First-principles data

Calculations on Na2Te5 in #12 with SevenNet-l3i5 (machine-learned potential) (remark: without LO-TO splitting) yield a highest zone-center phonon frequency of 136 cm-1. Calculations on Ag2InGaSeTe3 in #1 (under an applied pressure of 6 GPa) with LDA (remark: doubtful: this method may have relaxed the cell to another structure than the given one) yield a volume of 24.9 Å³/atom.